DFT results

| formula | case | functional | remark | monolayer formation energy per molecule from the uncoated substrate and the vapor (negative values favorable) [eV] | areal reaction energy ΔE/A (uncoated surface and gas as reference, ΔE < 0 favorable) [eV/nm²] | work function of the unfunctionalized surface [eV] |
|---|---|---|---|---|---|---|
| bare Ag(111) | ordered monolayer of the phosphonic acid C18H39O3P (R-PO(OH)2 → RPO3H* + ½ H2, R = octadecyl), 3.47 molecules per nm², 1 per cell | rev-vdW-DF2 | not checked against measurements | -2.51 | -8.7 | 4.81 |